r²SCAN+D3(BJ) predicts that monoclinic Pt4SeS7 (#6) has a formation energy per atom of -0.5 eV/atom.
hybrid DFT (HSE06) gives orthorhombic MgZn6Ga2 (#71) (remark: doubtful: it includes the strain energy of another functional's geometry) a formation energy per atom of 0.0 eV/atom.
SevenNet-0 (machine-learned potential) predicts that hexagonal Mg2CoSn (#194) has a formation energy per atom of -0.1 eV/atom.
TPSS gives cubic LiScPdGe (#216) (remark: doubtful: it includes the strain energy of another functional's geometry) a formation energy per atom of -0.8 eV/atom.
DFT (PBEsol) predicts that hexagonal Sr6CuAg5Zn6 (#189) has a formation energy per atom of -0.2 eV/atom.
rVV10 predicts that a freestanding sheet of monoclinic CrAlSe3 (#11) (layer number N = 1) has a formation energy per atom of -0.6 eV/atom.
BEEF-vdW predicts that tetragonal YScZr6Cu4 (#107) has a formation energy per atom of -0.1 eV/atom.
BEEF-vdW predicts that a freestanding sheet of rhombohedral GeP (#160) (layer number N = 1) (remark: doubtful: it includes the strain energy of another functional's geometry) has a formation energy per atom of 0.0 eV/atom.
DFT (PBEsol) gives orthorhombic CaPdO3 (#63) a formation energy per atom of -1.6 eV/atom.
SG4 gives orthorhombic Hf3TiTa4Si4 (#38) a formation energy per atom of -0.7 eV/atom.
optB88-vdW gives tetragonal Ta2Ru3Al (#123) (remark: doubtful: it includes the strain energy of another functional's geometry) a formation energy per atom of -0.5 eV/atom.
BEEF-vdW gives V3Ga2 (P4/mbm) (remark: doubtful: it includes the strain energy of another functional's geometry) a formation energy per atom of -0.1 eV/atom.
DFT (LDA) predicts that monoclinic Sn3Ge5Te8 (#8) (remark: doubtful: it includes the strain energy of another functional's geometry) has a formation energy per atom of -0.1 eV/atom.
optB86b-vdW gives tetragonal Mg2Pd2Pt4B (#139) (remark: doubtful: it includes the strain energy of another functional's geometry) a formation energy per atom of -0.6 eV/atom.
DFT (PBEsol) predicts that Mg3HfZr2Ni3 (Amm2) has a formation energy per atom of -0.2 eV/atom.
SCAN gives tetragonal Hf2MoGe2 (#127) (remark: doubtful: it includes the strain energy of another functional's geometry) a formation energy per atom of -0.7 eV/atom.
PET-MAD-S 1.6 (machine-learned potential) gives monoclinic C3Sn3Si2 (#8) a formation energy per atom of 0.6 eV/atom.
PET-OMAD-S+D3(BJ) (machine-learned potential) gives Cd2STe (Pmn21) a formation energy per atom of -0.4 eV/atom.
hybrid DFT (HSE06) predicts that orthorhombic ZnSnPAs (#24) has a formation energy per atom of -0.3 eV/atom.
SevenNet-0 (machine-learned potential) gives monoclinic Mg2Hf3TiO10 (#8) a formation energy per atom of -3.3 eV/atom.
rVV10 gives Ti3Ru (P4/mmm) (remark: doubtful: it includes the strain energy of another functional's geometry) a formation energy per atom of -0.3 eV/atom.
DFT (PBEsol) gives orthorhombic Mg2PtS4 (#74) a formation energy per atom of -0.9 eV/atom.
rev-vdW-DF2 gives orthorhombic Ba4Mg3ZnGe4 (#44) (remark: doubtful: it includes the strain energy of another functional's geometry) a formation energy per atom of -0.5 eV/atom.
hybrid DFT (HSE06) predicts that TiOsRuSi (F-43m) has a formation energy per atom of -1.0 eV/atom.
DFT (PBEsol) predicts that Pd5Zn2Si (Pbam) has a formation energy per atom of -0.6 eV/atom.
SCAN+rVV10 gives monoclinic Si2C (#10) (remark: doubtful: it includes the strain energy of another functional's geometry) a formation energy per atom of 0.2 eV/atom.
DFT (r2SCAN) predicts that orthorhombic Ba6PdAg5 (#65) has a formation energy per atom of -0.3 eV/atom.
DFT (r2SCAN) predicts that triclinic Mg3ZnGa2P2N8 (#1) has a formation energy per atom of -0.9 eV/atom.
DFT (PBEsol) gives tetragonal Al4P2BiAs (#82) a formation energy per atom of -0.3 eV/atom.
DFT (r2SCAN) gives rhombohedral InGaNAs (#160) a formation energy per atom of 0.0 eV/atom.
DFT (LDA) gives a freestanding sheet of monoclinic ZrSn2SSe5 (#8) (layer number N = 1) (remark: doubtful: it includes the strain energy of another functional's geometry) a formation energy per atom of -0.6 eV/atom.
DFT (r2SCAN) gives tetragonal FeRh2Al3 (#123) (remark: doubtful: it includes the strain energy of another functional's geometry) a formation energy per atom of -0.9 eV/atom.